Sc3Bi [No. 221] / DFT (PBE) / calculated band gap 0.00 eV
K2MnCl6 [No. 225] / r²SCAN+U / largest atomic moment 3.16 μB / magnetisation 0.00 T / lead of parallel spins over the best other order -4 meV per magnetic atom
LiPt2Al4 [No. 123] / DFT (PBE) / formation energy -0.86 eV per atom
GdAuSi [No. 187] / DFT (r2SCAN) / largest atomic moment 7.14 μB / magnetisation 1.34 T / size of the spin polarisation at Fermi level 15 % / lead of parallel spins over the best other order 12 meV per magnetic atom
TlBF4 [No. 225] / hybrid DFT (HSE06) / calculated band gap 5.19 eV
PdHf2Te2 [No. 139] / r²SCAN+rVV10 / formation energy -0.67 eV per atom
GdNiC2 [Amm2] / DFT (r2SCAN) / formation energy -0.39 eV per atom
LuFeO2(OH)2 [Cc] / r²SCAN+U / volume 9.6 Å³ per atom
LiNi5O5F [No. 123] / r²SCAN+U / swelling with the Li, against the emptied crystal 2.3 % / mean voltage for removing all the Li 4.66 V / mean binding energy of the Li 4.66 eV per atom / energy above rivals with all the Li removed 86 meV per atom / energy above rivals once emptied of Li 86 meV per atom
Mg3B4 [No. 191] / DFT (r2SCAN) / volume 11.6 Å³ per atom
PrAuAs2 [No. 64] / DFT (r2SCAN) (remark: 4f moments left out) / net magnetic moment 0.00 μB per atom
K3Mn2F7 [I4/mmm], element: K / r²SCAN+U / mean binding energy of the K 4.33 eV per atom / mean voltage for removing all the K 4.33 V / swelling with the K, against the emptied crystal 67.5 % / energy above rivals with all the K removed -6 meV per atom / mean voltage of taking out all its K 4.33 V
BaAg2TiSe4 [No. 40] / DFT (r2SCAN) / density 5.37 g/cm³ / energy above competing phases 24 meV/atom / cohesive energy 3.95 eV/atom
BaSnTeO6 [No. 149] / DFT (PBE) / calculated band gap 2.65 eV
Li6BeON2 [R-3m] / hybrid DFT (HSE06) / calculated band gap 3.40 eV
Sr3TiO5 [No. 123] / DFT (r2SCAN) / formation energy -3.25 eV per atom